Si(100)-2×1 surface saturated with H–Si–Si–OH dimers, all oriented the same way within a row, Si atom (in C4H12NSi; bonded to 2 H and N, and to O of the surface) of the adsorbed product of the step O-H* + SiH2(NEt2)2 → O-SiH2(NEt2)* + HNEt2, coverage 0.85 per nm² / HSE06 ΔSCF on r²SCAN+rVV10 geometries (remark: its lab check passed, but had no case like this; the surface is metastable, as it has a lower form; the product may have lower forms) / binding energy Eb of the silicon 2p3/2 level with respect to the vacuum level of the surface without adsorbates (calibrated to one measured line) 106.15 eV / Si 2p3/2 chemical shift referenced to the substrate's own Si 2p3/2 line 2.46 eV
clean C54-TiSi2(001) slab, surface Si atom (bonded to 2 Si and 3 Ti, and to S of the adsorbate; 0.1 Å below the adsorbate-free surface's top heavy atom) beside adsorbed atomic S, coverage 0.64 per nm² / PBEsol ΔSCF on r²SCAN+rVV10 geometries (remark: its lab check passed, but had no case like this; the thin slab distorts; the surface is metastable, as it has a lower form) / Si 2p3/2 BE (vs. EF, one-point calibration to experiment) 99.77 eV / Si 2p3/2 chemical shift referenced to the substrate's own Si 2p3/2 line 0.61 eV
hydroxylated α-Al2O3 (0001) facet with bridge-bonded OH at a surface concentration of 15.3/nm², Si atom (in Cl4Si2; bonded to Cl and Si, and to 2 O of the surface) of the adsorbed product of the step O-H* + O-Si(SiCl3)Cl2* → (O)2Si(SiCl3)Cl* + HCl (earlier: Si2Cl6 binds at O-H and loses Cl as HCl; SiCl3 = trichlorosilyl), coverage 0.73 per nm² / HSE06 ΔSCF on r²SCAN+rVV10 geometries (remark: its lab check passed, but had no case like this; the product may have lower forms) / binding energy Eb of the silicon 2p3/2 level with respect to the vacuum level of the surface without adsorbates (calibrated to one measured line) 106.22 eV
Si-terminated bare CoSi2(111) surface (outermost trilayer Si-Co-Si), surface Si atom (bonded to Co, and to 2 Cl and P of the adsorbate; 1.1 Å above the adsorbate-free surface's top heavy atom) beside reacted PCl3 (split into P (on Co and Si), 2 × Cl (on Si) and Cl (on Co and Si)), coverage 0.91 per nm² / RPBE ΔSCF on r²SCAN+rVV10 geometries (remark: its lab check passed, but had no case like this; other products may be lower) / Si 2p3/2 BE (vs. EF, one-point calibration to experiment) 100.70 eV / Si 2p3/2 chemical shift referenced to the substrate's own Si 2p3/2 line 1.20 eV